Crystal & Functional & Remark & Result \\
\hline
P43212 SiO2(001) on P42/mnm SnO2(110) & r2SCAN+rVV10 & - & ideal work of separation 1.72 J/m2; shortest nearest-neighbour distance across the interface 1.63 Å; interface dipole 1.67 eV \\
Im-3m W(100) on C2/c BiVO4(010) & r2SCAN+rVV10 with HSE06 band edges & this method failed a lab check: a barrier's change between two metals on one substrate & E$_{c}$ − E$_{F}$ at the interface 0.475 eV; E$_{F}$ − E$_{v}$ at the interface 2.66 eV \\
ZrTe$_{2}$(0001) [P$\bar{3}$m1]/La$_{2}$SiO$_{5}$(10$\bar{1}$) [P2$_{1}$/c] interface & r2SCAN+rVV10 with HSE06 band edges & this method failed a lab check: a barrier's change between two metals on one substrate & E$_{c}$ − E$_{F}$ at the interface 4.36 eV; E$_{F}$ − E$_{v}$ at the interface 1.88 eV \\
Ag$_{2}$BaGeS$_{4}$(110) [I$\bar{4}$2m] on an Al$_{2}$O$_{3}$(0001) [R$\bar{3}$c] substrate & r2SCAN+rVV10 with HSE06 band edges & - & band offset VBM(Ag$_{2}$BaGeS$_{4}$) − VBM(Al$_{2}$O$_{3}$) 3.73 eV; band offset CBM(Ag$_{2}$BaGeS$_{4}$) − CBM(Al$_{2}$O$_{3}$) -2.84 eV \\